Calculated properties

| Formula | Space group | Case | Functional | Result | experiment |
|---|---|---|---|---|---|
| Ca1 Ga3 Zn1(100) surface | I-4m2 | 4.2 Å thick | r²SCAN+D4 | specific surface energy 1.1 J m⁻² | - |
| cassiterite (SnO2) | - | Sn-site Be, 1/8 substitution | optB86b-vdW | computed largest energy gap near the Fermi level 1.605 eV; computed occupied-unoccupied gap 0.000 eV | undoped SnO2 (rutile, P42/mnm): band gap = 3.59 eV |
| Ag2 Si1 Te4 Zn1 | Fmm2 | - | DFT-PBEsol | a-axis length 8.580 angstrom; unit cell dimension b 8.587 angstrom; cell length c 12.64 angstrom; D_calc 5.847 g/cc; nearest-neighbor distance averaged over all atoms 2.609 angstrom; Ag–neighbour distance averaged over the 4 closest atoms 2.717 angstrom | - |
| Nb2 Si6 Ti1(001) surface | C222 | 6.6 Å thick | r²SCAN+SOC | DOS near E_F (about ±0.2 eV) 0.873 states/eV per atom | - |
| Ag3 Br2 Cl2 | P-1 | - | DFT-PBEsol | computed energy gap 0.0 eV | - |
| Co4 Cu3 Ru1 | Pmmm | - | SOGGA | total magnetic moment per atom 1.0 μ_B/atom | - |
| La3CrAlS7 | P63 | As substituting for S (site 1 of 3), 1 in 14 | DFT-r2SCAN | a-axis length 10.24 angstrom; cell length c 6.204 angstrom; average nearest-neighbor distance at the doped site 2.305 angstrom; change in average atomic volume 2.396 % | - |
| Ni1 Pd3(100) surface | I4/mmm | 5.7 Å thick | DFT-PBEsol | DOS near E_F (about ±0.2 eV) 1.678 states/eV per atom; spin polarization around the Fermi energy -59.43 %; highest spin magnetic moment among all atomic sites 0.992 Bohr magnetons | - |